First-principles data

| Formula | Symmetry | System | Theory | Remark | Result |
|---|---|---|---|---|---|
| Rh<sub>2</sub>SrS<sub>6</sub> | P-31m | - | HISS | - | electronic density of states near the Fermi level (within about 0.2 eV) 0.360 states/eV per atom |
| Ga<sub>3</sub>Ru<sub>7</sub> | C2/m | - | r2SCAN+rVV10 | - | electronic density of states near the Fermi level (within about 0.2 eV) 0.736 states/eV per atom |
| NiAg<sub>8</sub> | I4/mmm | (001) in-plane biaxial strain of +3% | r2SCAN+rVV10 | doubtful | electronic density of states near the Fermi level (within about 0.2 eV) 0.318 states/eV per atom |
| Ni<sub>5</sub>Pu | P6/mmm | (0001) in-plane biaxial strain of +0.5% | DFT (LDA) | - | electronic density of states near the Fermi level (within about 0.2 eV) 2.396 states/eV per atom; DOS spin polarization near E<sub>F</sub> 79.40 %; highest spin moment of any atom 4.343 μB; strain energy E<sub>s</sub> 0.699 meV per atom; ⟨σ<sub>∥</sub>⟩ (tension positive) 1.706 GPa |
| Pt2SSeTe2 | R3m, no. 160 | - | optB88-vdW | - | electronic density of states near the Fermi level (within about 0.2 eV) 0.500 states/eV per atom |
| BiCu<sub>3</sub> | Pmmn | - | DFT-PBEsol | - | electronic density of states near the Fermi level (within about 0.2 eV) 0.375 states/eV per atom |
| Pt (platinum) | R-3m | - | vdW-DF-cx | - | electronic density of states near the Fermi level (within about 0.2 eV) 1.895 states/eV per atom; average Fermi velocity 3.383 10⁵ m/s |
| Ru<sub>2</sub>V<sub>3</sub> | P4/mmm | +2% (110) biaxial strain, out-of-plane dimension fixed | DFT-PBEsol | - | electronic density of states near the Fermi level (within about 0.2 eV) 1.207 states/eV per atom; ⟨σ<sub>∥</sub>⟩ (tension positive) 10.67 GPa |
| Mn<sub>4</sub>PdFe<sub>4</sub> | I4/mmm | - | mBEEF | - | electronic density of states near the Fermi level (within about 0.2 eV) 0.627 states/eV per atom; DOS spin polarization near E<sub>F</sub> -49.33 %; highest spin moment of any atom 3.790 μB |
| TaSn2S6 | R-3 | +2.25% shear strain between [11-20] and [0001] | rVV10 | - | electronic density of states near the Fermi level (within about 0.2 eV) 0.257 states/eV per atom; strain energy E<sub>s</sub> 0.335 meV per atom; shear stress 0.193 GPa |
| Sn<sub>2</sub>Al<sub>4</sub>IrCe | P4/mmm | - | mBEEF | doubtful: the average over energy may be far from the value at the Fermi level itself, and can even change the other way | electronic density of states near the Fermi level (within about 0.2 eV) 0.833 states/eV per atom |
| TaCoPtAl | F-43m | - | DFT-PBEsol | - | electronic density of states near the Fermi level (within about 0.2 eV) 0.859 states/eV per atom; average Fermi velocity 2.670 10⁵ m/s; DOS spin polarization near E<sub>F</sub> -44.95 %; highest spin moment of any atom 1.053 μB |
| CoTi | Pm-3m | -2.4% uniaxial strain parallel to [111] | GW (G₀W₀@PBEsol) | - | electronic density of states near the Fermi level (within about 0.2 eV) 0.697 states/eV per atom; DOS spin polarization near E<sub>F</sub> 60.78 % |
| In<sub>5</sub>N<sub>3</sub>As<sub>2</sub> | I4/mmm | - | DFT (LDA) | - | electronic density of states near the Fermi level (within about 0.2 eV) 0.428 states/eV per atom |
| Ti3Co3GeSi2 | P-6 | +3% uniaxial strain along [0001] | DFT (LDA) | - | electronic density of states near the Fermi level (within about 0.2 eV) 0.698 states/eV per atom |
| La2Ru2PbSi | P4mm | - | optB88-vdW | - | electronic density of states near the Fermi level (within about 0.2 eV) 0.888 states/eV per atom |
| PtRb<sub>4</sub>As<sub>2</sub> | R-3m | pressure: 6 GPa | DFT (LDA) | - | electronic density of states near the Fermi level (within about 0.2 eV) 0.824 states/eV per atom |
| rutile-type tantalum dioxide | - | (110) in-plane biaxial strain of -2.4% | DFT-PBEsol | - | electronic density of states near the Fermi level (within about 0.2 eV) 0.362 states/eV per atom; strain energy E<sub>s</sub> 29.52 meV per atom; ⟨σ<sub>∥</sub>⟩ (tension positive) -17.56 GPa |
| Cd5S2Se3 | I4/mmm | -2.4% uniaxial strain along [001] | WC | - | electronic density of states near the Fermi level (within about 0.2 eV) 0.246 states/eV per atom; strain energy E<sub>s</sub> 5.221 meV per atom; uniaxial stress (tension positive) -3.368 GPa |
| BiNi<sub>3</sub> | I4/mmm | - | DFT-HSE06 | doubtful: it relaxed to a cell whose proportions differ from the given one's by over 8% | electronic density of states near the Fermi level (within about 0.2 eV) 0.506 states/eV per atom; average Fermi velocity 6.692 10⁵ m/s |
| TaNbGe | I4/mmm | - | DFT-PBEsol | - | electronic density of states near the Fermi level (within about 0.2 eV) 0.555 states/eV per atom; Voigt–Reuss–Hill shear modulus 45.71 GPa; Young's modulus E in the Hill approximation 126.8 GPa; elastic tensor component C<sub>11</sub> 211.4 GPa; elastic tensor component C<sub>12</sub> 202.0 GPa; elastic tensor component C<sub>13</sub> 125.7 GPa |
| Tl<sub>2</sub>TaTi<sub>3</sub>C<sub>2</sub> | P3m1 | pressure: 6 GPa | optB86b-vdW | - | electronic density of states near the Fermi level (within about 0.2 eV) 0.366 states/eV per atom |
| AlFeSc<sub>2</sub>C | P4/mmm | pressure: 12 GPa | r2SCAN+rVV10 | - | electronic density of states near the Fermi level (within about 0.2 eV) 0.442 states/eV per atom |
| Y2GaAl | P4/mmm | - | MS1 | - | electronic density of states near the Fermi level (within about 0.2 eV) 0.379 states/eV per atom; average Fermi velocity 5.330 10⁵ m/s |